Relaxed structures from a DFT study of these cases:
- the reaction Ga(CF3COO)* + Cl* + CF3COOH(g) → Ga(CF3COO)2* + HCl(g) at a top Ga atom (originally bonded to 3 N and 2 Cl) on GaN(0001), with three Cl for every four top Ga atoms
- a top Ga atom (originally bonded to 3 N and 2 Cl) carrying 1 CF3COO (the surface has 1 Cl fewer) on GaN(0001), with three Cl for every four top Ga atoms
- a top Ga atom (originally bonded to 3 N and 2 Cl) carrying 2 CF3COO (the surface has 2 Cl fewer) on GaN(0001), with three Cl for every four top Ga atoms

They can include metastable forms and reference structures, such as a clean host or a free molecule. Learned potentials proposed many of the starting structures, and made any amorphous part.

A slab (C4Cl7F6Ga48H9N48O4), relaxed in r2SCAN+rVV10 with the first 57 atoms held:
126
Lattice="11.0056 0 0 -5.5028 9.5311 0 0 0 32.5" pbc="T T F"
H 1.829 0.009 6
H -0.906 1.589 6
H 1.829 3.167 6
H 7.332 3.187 6
H 4.597 4.766 6
H 7.332 6.345 6
H 1.829 6.364 6
H -0.906 7.943 6
H 1.829 9.522 6
N 7.339 0.003 7.02
N 4.586 1.589 6.954
N 10.085 1.589 7.02
N 1.836 3.18 7.02
N 7.339 3.174 7.02
N -0.917 4.766 6.954
N 4.582 4.766 7.02
N -3.667 6.357 7.02
N 1.836 6.351 7.02
N -0.921 7.943 7.02
N 4.586 7.943 6.954
N -3.667 9.528 7.02
Ga 3.708 0.068 7.603
Ga 0.917 1.589 7.639
Ga 6.341 1.589 7.603
Ga 3.708 3.109 7.603
Ga -1.795 3.245 7.603
Ga 0.838 4.766 7.603
Ga 6.42 4.766 7.639
Ga -1.795 6.286 7.603
Ga 3.708 6.422 7.603
Ga 0.917 7.943 7.639
Ga 6.341 7.943 7.603
Ga 3.708 9.463 7.603
N 3.668 0 9.56
N 9.171 0 9.56
N 0.917 1.589 9.56
N 6.42 1.589 9.56
N -1.834 3.177 9.56
N 3.668 3.177 9.56
N 0.917 4.766 9.56
N 6.42 4.766 9.56
N -1.834 6.354 9.56
N 3.668 6.354 9.56
N -4.586 7.943 9.56
N 0.917 7.943 9.56
Ga 1.834 0 10.198
Ga 7.337 0 10.198
Ga -0.917 1.589 10.198
Ga 4.586 1.589 10.198
Ga 1.834 3.177 10.198
Ga 7.337 3.177 10.198
Ga -0.917 4.766 10.198
Ga 4.586 4.766 10.198
Ga -3.669 6.354 10.198
Ga 1.834 6.354 10.198
Ga -0.917 7.943 10.198
Ga 4.586 7.943 10.198
N 1.834 0.029 12.12
N 4.591 1.605 12.121
N 7.351 3.176 12.135
N 4.598 4.765 12.13
N 1.826 6.334 12.142
N -3.67 6.366 12.137
N -0.912 7.932 12.141
N 4.584 7.955 12.14
N 1.832 9.515 12.146
N 10.08 1.581 12.173
N 1.824 3.17 12.152
N -0.923 4.76 12.165
Ga 6.435 4.759 12.732
Ga 3.668 6.353 12.734
Ga -4.572 7.981 12.745
Ga 3.678 0.04 12.798
Ga 0.914 1.586 12.816
Ga 6.396 1.589 12.824
Ga 3.676 3.159 12.838
Ga 9.17 3.17 12.829
Ga 0.912 4.747 12.822
Ga -1.845 6.35 12.78
Ga 0.922 7.925 12.76
Ga 3.654 9.526 12.815
N 6.532 1.587 14.694
N 3.621 3.304 14.723
N 6.45 4.767 14.697
N 3.662 6.384 14.677
N 0.909 7.896 14.75
N -4.586 7.998 14.676
N -1.865 9.491 14.662
N 0.906 1.582 14.788
N -1.816 3.184 14.81
N 0.876 4.763 14.795
N -1.888 6.344 14.781
N 3.66 9.473 14.828
Ga -0.963 7.994 15.112
Ga 4.595 4.778 15.152
Ga 7.264 0.017 15.266
Ga 7.308 3.135 15.273
Ga 1.881 3.162 15.31
Ga 7.259 6.402 15.297
Ga 4.631 7.892 15.29
Ga 1.926 0.026 15.366
Ga 10.081 1.567 15.445
Ga 1.851 6.319 15.377
Ga -0.939 4.78 15.454
Cl 5.643 6.478 17.145
O 1.854 3.106 17.271
Cl 2.23 6.389 17.528
Cl -3.259 9.173 17.511
Cl 9.98 1.313 17.603
Cl 6.962 3.307 17.628
Cl -1.151 5.126 17.591
Cl 0.873 9.404 17.559
O 3.959 2.537 17.697
C 2.785 2.855 18.051
Ga 5.513 1.744 18.4
C 2.436 3.01 19.556
F 1.578 3.998 19.738
O 4.486 0.582 19.818
F 1.914 1.882 20.024
F 3.559 3.287 20.25
O 6.138 1.938 20.252
C 5.28 1.085 20.639
C 5.251 0.648 22.112
F 0.412 9.022 22.222
F 3.997 0.465 22.513
F 5.83 1.552 22.894

A slab (C4Cl7F6Ga48H9N48O4), relaxed in r2SCAN+rVV10 with the first 57 atoms held:
126
Lattice="11.0056 0 0 -5.5028 9.5311 0 0 0 32.5" pbc="T T F"
H 1.829 0.009 6
H -0.906 1.589 6
H 1.829 3.167 6
H 7.332 3.187 6
H 4.597 4.766 6
H 7.332 6.345 6
H 1.829 6.364 6
H -0.906 7.943 6
H 1.829 9.522 6
N 7.339 0.003 7.02
N 4.586 1.589 6.954
N 10.085 1.589 7.02
N 1.836 3.18 7.02
N 7.339 3.174 7.02
N -0.917 4.766 6.954
N 4.582 4.766 7.02
N -3.667 6.357 7.02
N 1.836 6.351 7.02
N -0.921 7.943 7.02
N 4.586 7.943 6.954
N -3.667 9.528 7.02
Ga 3.708 0.068 7.603
Ga 0.917 1.589 7.639
Ga 6.341 1.589 7.603
Ga 3.708 3.109 7.603
Ga -1.795 3.245 7.603
Ga 0.838 4.766 7.603
Ga 6.42 4.766 7.639
Ga -1.795 6.286 7.603
Ga 3.708 6.422 7.603
Ga 0.917 7.943 7.639
Ga 6.341 7.943 7.603
Ga 3.708 9.463 7.603
N 3.668 0 9.56
N 9.171 0 9.56
N 0.917 1.589 9.56
N 6.42 1.589 9.56
N -1.834 3.177 9.56
N 3.668 3.177 9.56
N 0.917 4.766 9.56
N 6.42 4.766 9.56
N -1.834 6.354 9.56
N 3.668 6.354 9.56
N -4.586 7.943 9.56
N 0.917 7.943 9.56
Ga 1.834 0 10.198
Ga 7.337 0 10.198
Ga -0.917 1.589 10.198
Ga 4.586 1.589 10.198
Ga 1.834 3.177 10.198
Ga 7.337 3.177 10.198
Ga -0.917 4.766 10.198
Ga 4.586 4.766 10.198
Ga -3.669 6.354 10.198
Ga 1.834 6.354 10.198
Ga -0.917 7.943 10.198
Ga 4.586 7.943 10.198
N 1.833 0.028 12.121
N 4.59 1.605 12.122
N 7.353 3.176 12.133
N 4.597 4.765 12.128
N 1.826 6.335 12.142
N -3.669 6.367 12.137
N -0.913 7.933 12.143
N 4.583 7.954 12.138
N 1.828 9.514 12.143
N 10.082 1.579 12.17
N 1.826 3.169 12.153
N -0.92 4.763 12.166
Ga 6.433 4.759 12.729
Ga 3.667 6.351 12.735
Ga -4.575 7.98 12.746
Ga 3.677 0.039 12.801
Ga 0.915 1.587 12.819
Ga 6.396 1.588 12.82
Ga -1.83 3.171 12.821
Ga 3.679 3.161 12.844
Ga 0.916 4.747 12.824
Ga -1.845 6.351 12.785
Ga 0.921 7.925 12.763
Ga 3.65 9.524 12.809
N 6.532 1.59 14.69
N 3.626 3.31 14.728
N 6.453 4.765 14.687
N 3.659 6.383 14.676
N -4.593 7.995 14.68
N -1.872 9.488 14.665
N 0.907 1.584 14.793
N -1.804 3.184 14.8
N 0.884 4.763 14.797
N -1.888 6.344 14.791
N 0.906 7.897 14.752
N 3.648 9.472 14.813
Ga -0.963 7.998 15.124
Ga 7.322 3.137 15.246
Ga 4.6 4.785 15.169
Ga 7.252 0.019 15.272
Ga 1.889 3.166 15.323
Ga 7.254 6.398 15.298
Ga 4.62 7.896 15.282
Ga 1.919 0.023 15.363
Ga 10.076 1.56 15.435
Ga 1.851 6.323 15.386
Ga -0.93 4.779 15.453
Cl 5.637 6.421 17.135
O 1.88 3.001 17.281
Cl 2.223 6.414 17.531
Cl -3.29 9.127 17.515
Cl 0.685 9.447 17.545
Cl 9.917 1.221 17.577
Cl 7.115 3.332 17.608
Cl -1.081 5.101 17.598
O 3.994 2.426 17.662
C 2.791 2.598 18.025
Ga 5.622 1.9 18.421
C 2.394 2.395 19.508
F 1.166 1.936 19.633
F 3.244 1.529 20.093
O 5.345 3.54 20.084
F 2.488 3.569 20.134
O 6.065 1.464 20.203
C 5.797 2.608 20.741
C 6.075 2.709 22.251
F 7.356 2.421 22.498
F 5.814 3.929 22.701
F 5.306 1.832 22.904

A slab (C4Cl7F6Ga48H9N48O4), relaxed in r2SCAN+rVV10 with the first 57 atoms held:
126
Lattice="11.0056 0 0 -5.5028 9.5311 0 0 0 32.5" pbc="T T F"
H 1.829 0.009 6
H -0.906 1.589 6
H 1.829 3.167 6
H 7.332 3.187 6
H 4.597 4.766 6
H 7.332 6.345 6
H 1.829 6.364 6
H -0.906 7.943 6
H 1.829 9.522 6
N 7.339 0.003 7.02
N 4.586 1.589 6.954
N 10.085 1.589 7.02
N 1.836 3.18 7.02
N 7.339 3.174 7.02
N -0.917 4.766 6.954
N 4.582 4.766 7.02
N -3.667 6.357 7.02
N 1.836 6.351 7.02
N -0.921 7.943 7.02
N 4.586 7.943 6.954
N -3.667 9.528 7.02
Ga 3.708 0.068 7.603
Ga 0.917 1.589 7.639
Ga 6.341 1.589 7.603
Ga 3.708 3.109 7.603
Ga -1.795 3.245 7.603
Ga 0.838 4.766 7.603
Ga 6.42 4.766 7.639
Ga -1.795 6.286 7.603
Ga 3.708 6.422 7.603
Ga 0.917 7.943 7.639
Ga 6.341 7.943 7.603
Ga 3.708 9.463 7.603
N 3.668 0 9.56
N 9.171 0 9.56
N 0.917 1.589 9.56
N 6.42 1.589 9.56
N -1.834 3.177 9.56
N 3.668 3.177 9.56
N 0.917 4.766 9.56
N 6.42 4.766 9.56
N -1.834 6.354 9.56
N 3.668 6.354 9.56
N -4.586 7.943 9.56
N 0.917 7.943 9.56
Ga 1.834 0 10.198
Ga 7.337 0 10.198
Ga -0.917 1.589 10.198
Ga 4.586 1.589 10.198
Ga 1.834 3.177 10.198
Ga 7.337 3.177 10.198
Ga -0.917 4.766 10.198
Ga 4.586 4.766 10.198
Ga -3.669 6.354 10.198
Ga 1.834 6.354 10.198
Ga -0.917 7.943 10.198
Ga 4.586 7.943 10.198
N 1.834 0.028 12.12
N 4.591 1.605 12.121
N 7.351 3.176 12.134
N 4.598 4.765 12.13
N 1.826 6.334 12.142
N -3.67 6.366 12.136
N -0.912 7.932 12.141
N 4.583 7.955 12.14
N 1.831 9.515 12.146
N 10.08 1.581 12.172
N 1.825 3.17 12.153
N -0.923 4.76 12.165
Ga 6.434 4.759 12.732
Ga 3.667 6.352 12.735
Ga -4.572 7.98 12.745
Ga 3.678 0.04 12.799
Ga 0.914 1.586 12.816
Ga 6.397 1.589 12.824
Ga 3.678 3.16 12.84
Ga 9.17 3.17 12.828
Ga 0.911 4.747 12.822
Ga -1.845 6.35 12.78
Ga 0.923 7.925 12.761
Ga 3.654 9.526 12.814
N 6.532 1.586 14.693
N 3.623 3.306 14.726
N 6.451 4.767 14.695
N 3.66 6.384 14.677
N -4.586 7.997 14.676
N -1.864 9.491 14.662
N 0.907 1.582 14.787
N -1.816 3.183 14.81
N 0.876 4.762 14.795
N -1.888 6.344 14.779
N 0.909 7.896 14.751
N 3.66 9.473 14.828
Ga -0.963 7.993 15.113
Ga 4.597 4.781 15.159
Ga 7.263 0.018 15.266
Ga 7.308 3.135 15.272
Ga 1.882 3.162 15.309
Ga 7.26 6.401 15.295
Ga 4.63 7.892 15.288
Ga 1.926 0.026 15.366
Ga 10.082 1.567 15.444
Ga 1.85 6.318 15.378
Ga -0.939 4.779 15.454
Cl 5.637 6.469 17.142
O 1.846 3.096 17.266
Cl 2.223 6.383 17.531
Cl -3.258 9.166 17.509
Cl 9.979 1.313 17.602
Cl 6.957 3.307 17.623
Cl -1.158 5.128 17.59
Cl 0.868 9.406 17.565
O 3.951 2.54 17.711
C 2.77 2.844 18.055
Ga 5.508 1.746 18.404
C 2.399 2.982 19.557
F 1.508 3.942 19.73
O 4.492 0.596 19.841
F 1.906 1.837 20.015
O 6.112 1.997 20.256
F 3.503 3.292 20.265
C 5.258 1.146 20.658
C 5.176 0.786 22.15
F 0.13 9.073 22.321
F 3.907 0.838 22.553
F 5.9 1.617 22.89

A slab (C4Cl7F6Ga48H9N48O4), relaxed in r2SCAN+rVV10 with the first 57 atoms held:
126
Lattice="11.0056 0 0 -5.5028 9.5311 0 0 0 32.5" pbc="T T F"
H 1.829 0.009 6
H -0.906 1.589 6
H 1.829 3.167 6
H 7.332 3.187 6
H 4.597 4.766 6
H 7.332 6.345 6
H 1.829 6.364 6
H -0.906 7.943 6
H 1.829 9.522 6
N 7.339 0.003 7.02
N 4.586 1.589 6.954
N 10.085 1.589 7.02
N 1.836 3.18 7.02
N 7.339 3.174 7.02
N -0.917 4.766 6.954
N 4.582 4.766 7.02
N -3.667 6.357 7.02
N 1.836 6.351 7.02
N -0.921 7.943 7.02
N 4.586 7.943 6.954
N -3.667 9.528 7.02
Ga 3.708 0.068 7.603
Ga 0.917 1.589 7.639
Ga 6.341 1.589 7.603
Ga 3.708 3.109 7.603
Ga -1.795 3.245 7.603
Ga 0.838 4.766 7.603
Ga 6.42 4.766 7.639
Ga -1.795 6.286 7.603
Ga 3.708 6.422 7.603
Ga 0.917 7.943 7.639
Ga 6.341 7.943 7.603
Ga 3.708 9.463 7.603
N 3.668 0 9.56
N 9.171 0 9.56
N 0.917 1.589 9.56
N 6.42 1.589 9.56
N -1.834 3.177 9.56
N 3.668 3.177 9.56
N 0.917 4.766 9.56
N 6.42 4.766 9.56
N -1.834 6.354 9.56
N 3.668 6.354 9.56
N -4.586 7.943 9.56
N 0.917 7.943 9.56
Ga 1.834 0 10.198
Ga 7.337 0 10.198
Ga -0.917 1.589 10.198
Ga 4.586 1.589 10.198
Ga 1.834 3.177 10.198
Ga 7.337 3.177 10.198
Ga -0.917 4.766 10.198
Ga 4.586 4.766 10.198
Ga -3.669 6.354 10.198
Ga 1.834 6.354 10.198
Ga -0.917 7.943 10.198
Ga 4.586 7.943 10.198
N 1.834 0.029 12.119
N 4.592 1.605 12.121
N 7.351 3.176 12.135
N 4.598 4.765 12.13
N 1.826 6.334 12.142
N -3.67 6.366 12.136
N -0.912 7.932 12.141
N 4.584 7.955 12.139
N 1.832 9.515 12.146
N 10.079 1.58 12.172
N 1.824 3.17 12.152
N -0.923 4.76 12.165
Ga 6.435 4.759 12.732
Ga 3.668 6.353 12.734
Ga -4.572 7.981 12.745
Ga 3.678 0.039 12.799
Ga 0.914 1.586 12.816
Ga 6.397 1.589 12.824
Ga 3.677 3.159 12.838
Ga 9.17 3.17 12.829
Ga 0.911 4.748 12.821
Ga -1.845 6.35 12.78
Ga 0.922 7.925 12.761
Ga 3.654 9.525 12.815
N 6.532 1.586 14.693
N 3.622 3.304 14.723
N 6.45 4.768 14.696
N 3.661 6.384 14.677
N -4.585 7.998 14.675
N -1.864 9.491 14.662
N 0.906 1.582 14.787
N -1.816 3.184 14.81
N 0.876 4.763 14.794
N -1.888 6.344 14.78
N 0.909 7.896 14.751
N 3.66 9.472 14.829
Ga -0.963 7.994 15.113
Ga 4.595 4.779 15.15
Ga 7.263 0.017 15.266
Ga 7.307 3.135 15.273
Ga 1.881 3.162 15.308
Ga 7.258 6.403 15.297
Ga 4.632 7.892 15.292
Ga 1.927 0.027 15.366
Ga 10.081 1.567 15.445
Ga 1.85 6.319 15.378
Ga -0.939 4.779 15.455
Cl 5.643 6.485 17.144
O 1.85 3.098 17.266
Cl 2.228 6.383 17.53
Cl -3.257 9.171 17.51
Cl 9.978 1.312 17.603
Cl 6.957 3.311 17.623
Cl -1.154 5.128 17.591
Cl 0.866 9.407 17.565
O 3.952 2.53 17.708
C 2.775 2.844 18.053
Ga 5.513 1.748 18.408
C 2.412 2.995 19.555
F 1.527 3.96 19.728
O 4.493 0.586 19.854
F 1.916 1.855 20.024
O 6.118 1.987 20.251
F 3.522 3.302 20.255
C 5.266 1.133 20.662
C 5.207 0.836 22.168
F -1.11 9.353 22.423
F 6.425 0.543 22.624
F 4.76 1.924 22.804

A slab (C4Cl7F6Ga48H9N48O4), relaxed in r2SCAN+rVV10 with the first 57 atoms held:
126
Lattice="11.0056 0 0 -5.5028 9.5311 0 0 0 32.5" pbc="T T F"
H 1.829 0.009 6
H -0.906 1.589 6
H 1.829 3.167 6
H 7.332 3.187 6
H 4.597 4.766 6
H 7.332 6.345 6
H 1.829 6.364 6
H -0.906 7.943 6
H 1.829 9.522 6
N 7.339 0.003 7.02
N 4.586 1.589 6.954
N 10.085 1.589 7.02
N 1.836 3.18 7.02
N 7.339 3.174 7.02
N -0.917 4.766 6.954
N 4.582 4.766 7.02
N -3.667 6.357 7.02
N 1.836 6.351 7.02
N -0.921 7.943 7.02
N 4.586 7.943 6.954
N -3.667 9.528 7.02
Ga 3.708 0.068 7.603
Ga 0.917 1.589 7.639
Ga 6.341 1.589 7.603
Ga 3.708 3.109 7.603
Ga -1.795 3.245 7.603
Ga 0.838 4.766 7.603
Ga 6.42 4.766 7.639
Ga -1.795 6.286 7.603
Ga 3.708 6.422 7.603
Ga 0.917 7.943 7.639
Ga 6.341 7.943 7.603
Ga 3.708 9.463 7.603
N 3.668 0 9.56
N 9.171 0 9.56
N 0.917 1.589 9.56
N 6.42 1.589 9.56
N -1.834 3.177 9.56
N 3.668 3.177 9.56
N 0.917 4.766 9.56
N 6.42 4.766 9.56
N -1.834 6.354 9.56
N 3.668 6.354 9.56
N -4.586 7.943 9.56
N 0.917 7.943 9.56
Ga 1.834 0 10.198
Ga 7.337 0 10.198
Ga -0.917 1.589 10.198
Ga 4.586 1.589 10.198
Ga 1.834 3.177 10.198
Ga 7.337 3.177 10.198
Ga -0.917 4.766 10.198
Ga 4.586 4.766 10.198
Ga -3.669 6.354 10.198
Ga 1.834 6.354 10.198
Ga -0.917 7.943 10.198
Ga 4.586 7.943 10.198
N 1.833 0.011 12.135
N 4.581 1.582 12.128
N 10.075 1.59 12.143
N 1.835 3.185 12.136
N 7.344 3.18 12.138
N 4.598 4.772 12.146
N -3.653 6.354 12.141
N 4.585 7.953 12.132
N 1.808 9.512 12.122
N -0.914 4.758 12.166
N 1.837 6.352 12.156
N -0.912 7.935 12.155
Ga 9.128 0.002 12.749
Ga 0.913 1.603 12.732
Ga -4.579 7.942 12.74
Ga 3.685 0.016 12.847
Ga 6.396 1.58 12.831
Ga 3.684 3.146 12.817
Ga 9.164 3.172 12.815
Ga 0.922 4.766 12.814
Ga 6.441 4.764 12.757
Ga -1.823 6.351 12.819
Ga 3.674 6.369 12.76
Ga 0.915 7.938 12.813
N 0.908 1.619 14.7
N 6.503 1.578 14.683
N 3.635 3.271 14.71
N 6.441 4.775 14.738
N 3.708 6.423 14.745
N 6.405 7.923 14.692
N -1.912 9.428 14.739
N 3.619 9.513 14.686
N -1.817 3.149 14.808
N 0.916 4.776 14.783
N -1.835 6.304 14.79
N 0.914 7.91 14.786
Ga 4.582 4.764 15.095
Ga 1.823 0.006 15.162
Ga 10.084 1.517 15.285
Ga 7.28 3.114 15.281
Ga 1.893 3.179 15.263
Ga -0.945 7.964 15.303
Ga 4.609 8.021 15.284
Ga 7.253 0.043 15.368
Ga -0.907 4.739 15.447
Ga 1.866 6.349 15.424
Ga -3.667 6.364 15.38
Cl 10.832 0.078 17.153
O 7.332 3.301 17.229
O -0.882 7.794 17.252
Cl 2.437 6.215 17.534
Cl 6.942 6.504 17.536
Cl 7.358 0.122 17.576
Cl 1.974 2.778 17.641
Cl -0.806 4.542 17.6
O 3.952 0.291 17.844
O 5.224 2.86 17.761
C 6.44 3.098 18.056
C -1.094 8.667 18.104
Ga 3.799 1.987 18.622
C 6.83 3.215 19.551
C -0.87 8.265 19.582
F 8.105 3.505 19.706
F -0.285 7.089 19.686
F 6.084 4.173 20.113
F 6.566 2.054 20.165
F -2.066 8.222 20.185
F -0.121 9.187 20.194
Cl 3.462 2.165 20.686

A slab (C4Cl7F6Ga48H9N48O4), relaxed in r2SCAN+rVV10 with the first 57 atoms held:
126
Lattice="11.0056 0 0 -5.5028 9.5311 0 0 0 32.5" pbc="T T F"
H 1.829 0.009 6
H -0.906 1.589 6
H 1.829 3.167 6
H 7.332 3.187 6
H 4.597 4.766 6
H 7.332 6.345 6
H 1.829 6.364 6
H -0.906 7.943 6
H 1.829 9.522 6
N 7.339 0.003 7.02
N 4.586 1.589 6.954
N 10.085 1.589 7.02
N 1.836 3.18 7.02
N 7.339 3.174 7.02
N -0.917 4.766 6.954
N 4.582 4.766 7.02
N -3.667 6.357 7.02
N 1.836 6.351 7.02
N -0.921 7.943 7.02
N 4.586 7.943 6.954
N -3.667 9.528 7.02
Ga 3.708 0.068 7.603
Ga 0.917 1.589 7.639
Ga 6.341 1.589 7.603
Ga 3.708 3.109 7.603
Ga -1.795 3.245 7.603
Ga 0.838 4.766 7.603
Ga 6.42 4.766 7.639
Ga -1.795 6.286 7.603
Ga 3.708 6.422 7.603
Ga 0.917 7.943 7.639
Ga 6.341 7.943 7.603
Ga 3.708 9.463 7.603
N 3.668 0 9.56
N 9.171 0 9.56
N 0.917 1.589 9.56
N 6.42 1.589 9.56
N -1.834 3.177 9.56
N 3.668 3.177 9.56
N 0.917 4.766 9.56
N 6.42 4.766 9.56
N -1.834 6.354 9.56
N 3.668 6.354 9.56
N -4.586 7.943 9.56
N 0.917 7.943 9.56
Ga 1.834 0 10.198
Ga 7.337 0 10.198
Ga -0.917 1.589 10.198
Ga 4.586 1.589 10.198
Ga 1.834 3.177 10.198
Ga 7.337 3.177 10.198
Ga -0.917 4.766 10.198
Ga 4.586 4.766 10.198
Ga -3.669 6.354 10.198
Ga 1.834 6.354 10.198
Ga -0.917 7.943 10.198
Ga 4.586 7.943 10.198
N 1.841 0.025 12.129
N 4.593 1.595 12.121
N 1.829 3.186 12.137
N 7.351 3.178 12.134
N 4.595 4.764 12.136
N 1.83 6.349 12.149
N -3.663 6.363 12.143
N -0.911 7.924 12.146
N 4.584 7.953 12.14
N 1.823 9.509 12.141
N 10.071 1.579 12.156
N -0.925 4.76 12.168
Ga 0.906 1.61 12.748
Ga 6.436 4.757 12.738
Ga 3.667 6.356 12.746
Ga -4.578 7.965 12.726
Ga 3.708 0.02 12.805
Ga 6.403 1.586 12.829
Ga 3.676 3.148 12.828
Ga 9.168 3.168 12.831
Ga 0.912 4.765 12.816
Ga -1.837 6.351 12.818
Ga 0.913 7.931 12.805
Ga 3.64 9.524 12.802
N 0.904 1.617 14.714
N 6.53 1.58 14.687
N 3.617 3.268 14.718
N 6.438 4.766 14.702
N 3.688 6.388 14.709
N -4.579 7.995 14.686
N -1.84 9.458 14.686
N -1.811 3.151 14.813
N 0.888 4.782 14.774
N -1.883 6.318 14.809
N 0.901 7.902 14.787
N 3.654 9.473 14.787
Ga 1.906 0.064 15.09
Ga 4.582 4.749 15.107
Ga 7.262 0.022 15.316
Ga 7.298 3.125 15.291
Ga 1.872 3.191 15.297
Ga 7.272 6.378 15.334
Ga 4.632 7.922 15.301
Ga -0.96 7.963 15.304
Ga 10.091 1.538 15.399
Ga 1.855 6.332 15.41
Ga -0.925 4.749 15.459
O 1.765 3.12 17.226
O 7.293 3.464 17.205
Cl 5.955 6.587 17.244
Cl 10.498 0.822 17.465
Cl 2.338 6.308 17.534
Cl 7.063 0.147 17.622
O 3.066 1.35 17.596
Cl -0.944 4.794 17.614
Cl -1.332 8.113 17.59
O 5.347 2.578 17.847
C 2.312 2.291 17.977
C 6.435 3.174 18.062
Ga 4.81 0.731 18.254
C 2.002 2.456 19.487
C 6.793 3.599 19.513
F 7.459 4.747 19.526
F 0.91 3.174 19.681
F 7.572 2.641 20.034
F 1.845 1.26 20.053
F 3.039 3.08 20.062
F 5.701 3.725 20.256
Cl 4.945 0.483 20.356

A slab (C4Cl7F6Ga48H9N48O4), relaxed in r2SCAN+rVV10 with the first 57 atoms held:
126
Lattice="11.0056 0 0 -5.5028 9.5311 0 0 0 32.5" pbc="T T F"
H 1.829 0.009 6
H -0.906 1.589 6
H 1.829 3.167 6
H 7.332 3.187 6
H 4.597 4.766 6
H 7.332 6.345 6
H 1.829 6.364 6
H -0.906 7.943 6
H 1.829 9.522 6
N 7.339 0.003 7.02
N 4.586 1.589 6.954
N 10.085 1.589 7.02
N 1.836 3.18 7.02
N 7.339 3.174 7.02
N -0.917 4.766 6.954
N 4.582 4.766 7.02
N -3.667 6.357 7.02
N 1.836 6.351 7.02
N -0.921 7.943 7.02
N 4.586 7.943 6.954
N -3.667 9.528 7.02
Ga 3.708 0.068 7.603
Ga 0.917 1.589 7.639
Ga 6.341 1.589 7.603
Ga 3.708 3.109 7.603
Ga -1.795 3.245 7.603
Ga 0.838 4.766 7.603
Ga 6.42 4.766 7.639
Ga -1.795 6.286 7.603
Ga 3.708 6.422 7.603
Ga 0.917 7.943 7.639
Ga 6.341 7.943 7.603
Ga 3.708 9.463 7.603
N 3.668 0 9.56
N 9.171 0 9.56
N 0.917 1.589 9.56
N 6.42 1.589 9.56
N -1.834 3.177 9.56
N 3.668 3.177 9.56
N 0.917 4.766 9.56
N 6.42 4.766 9.56
N -1.834 6.354 9.56
N 3.668 6.354 9.56
N -4.586 7.943 9.56
N 0.917 7.943 9.56
Ga 1.834 0 10.198
Ga 7.337 0 10.198
Ga -0.917 1.589 10.198
Ga 4.586 1.589 10.198
Ga 1.834 3.177 10.198
Ga 7.337 3.177 10.198
Ga -0.917 4.766 10.198
Ga 4.586 4.766 10.198
Ga -3.669 6.354 10.198
Ga 1.834 6.354 10.198
Ga -0.917 7.943 10.198
Ga 4.586 7.943 10.198
N 1.854 0.021 12.112
N 4.59 1.591 12.128
N 1.815 3.182 12.121
N 7.322 3.196 12.121
N 4.585 4.753 12.142
N 1.856 6.367 12.141
N 10.066 1.571 12.157
N -0.928 4.776 12.152
N -3.662 6.355 12.161
N -0.91 7.919 12.153
N 4.589 7.941 12.16
N 1.837 9.52 12.154
Ga 0.92 1.586 12.723
Ga 9.139 3.183 12.747
Ga 0.923 4.786 12.744
Ga -4.559 7.977 12.746
Ga 3.702 0.018 12.831
Ga 6.402 1.603 12.835
Ga 3.659 3.144 12.835
Ga 6.407 4.763 12.79
Ga 3.688 6.332 12.804
Ga -1.84 6.355 12.833
Ga 0.917 7.938 12.793
Ga 3.656 9.507 12.811
N 0.898 1.59 14.676
N 6.587 1.612 14.683
N -1.836 3.19 14.692
N 3.527 3.246 14.709
N 0.896 4.848 14.68
N -4.542 8.011 14.667
N -1.848 9.429 14.692
N 6.397 4.772 14.757
N 3.714 6.342 14.777
N 0.928 7.933 14.765
N -1.861 6.296 14.917
N 3.716 9.478 14.907
Ga -0.915 1.621 15.195
Ga 1.77 3.211 15.208
Ga 7.289 0.044 15.296
Ga 1.935 0.07 15.295
Ga 4.552 4.637 15.328
Ga -0.881 4.696 15.339
Ga 7.247 6.389 15.346
Ga -0.924 7.987 15.319
Ga 7.308 3.158 15.357
Ga 1.873 6.365 15.376
Ga 4.695 7.868 15.355
O 6.867 0.081 17.17
Cl 0.037 3.386 17.159
O 4.481 4.289 17.256
Cl 5.887 6.925 17.275
Cl 1.849 0.506 17.522
Cl 7.597 3.43 17.538
Cl 1.995 6.346 17.558
O 4.422 2.096 17.699
Cl -1.143 7.903 17.677
F 9.37 0.377 17.975
C 4.416 3.318 18.027
C 7.03 0.294 18.383
Ga 4.213 0.453 18.663
C 8.461 0.299 18.973
O 6.103 0.456 19.21
C 4.261 3.696 19.522
F 3.173 8.693 19.632
F 4.592 4.956 19.746
F 8.648 1.319 19.794
F 2.979 3.512 19.869
F 5.029 2.906 20.279
Cl 3.274 0.247 20.548
